DFT results

Formula	Space group	Method	Remark	Magnetic moment [μB/atom]
Ba<sub>2</sub>LuF<sub>7</sub>	P-1	r²SCAN	-	0.00
half-Heusler MnRuSb	-	r²SCAN	-	0.00
SeOBr<sub>2</sub>	P2<sub>1</sub>/c	r²SCAN+D4	-	0.00
Y<sub>2</sub>Ir<sub>3</sub>Si<sub>5</sub>	Ibam	r²SCAN	-	0.00
Cs2AgAlF6	R-3m	r²SCAN	-	0.00
HgAsO3	P-31m	r²SCANh	-	0.00
RbBr<sub>5</sub>	P4/nbm	r²SCAN	-	0.00
half-Heusler LiGaSn	F-43m	r²SCAN	-	0.00
Ba<sub>18</sub>Dy<sub>7</sub>Ga<sub>5</sub>O<sub>36</sub>	P-3	HSE06	4f moments left out	0.00
La<sub>6</sub>Pd<sub>7</sub>Bi<sub>6</sub>	Cm	r²SCAN	-	0.00
Ce<sub>2</sub>RhPt<sub>4</sub>Si<sub>3</sub>	Ibam	r²SCAN	-	0.00
PbBi<sub>2</sub>O<sub>4</sub>Br<sub>2</sub>	C2/c	r²SCAN+rVV10	-	0.00
MgCo<sub>3</sub>B<sub>2</sub>	P6/mmm	r²SCAN	-	0.00
RbSb2O3Br	R3m	r²SCAN+rVV10	-	0.00
LiHfPd<sub>2</sub>Sb<sub>2</sub>	I-42d	PBE	-	0.00
RbInH<sub>2</sub>	C2/m	r²SCAN	-	0.00
WNiBe	Cmcm	r²SCAN	-	0.00
K<sub>5</sub>Cu<sub>2</sub>Cl<sub>8</sub>	Immm	r²SCAN+rVV10	the magnetic order is undecided	0.07
LuTeCl	P3m1	r²SCAN+rVV10	-	0.00
NaBeSb	P6<sub>3</sub>/mmc	HSEsol	-	0.00
Zn<sub>2</sub>(Se<sub>2</sub>)<sub>2</sub>·11H<sub>2</sub>O	P2<sub>1</sub>	r²SCAN+rVV10	-	0.00
RbIn<sub>2</sub>SbO<sub>6</sub>	C2/m	r²SCAN	-	0.00
PdTcF<sub>6</sub>	P4<sub>2</sub>nm	HSE06	-	0.12
SrEuH<sub>4</sub>	P2<sub>1</sub>/m	r²SCAN+rVV10	-	1.17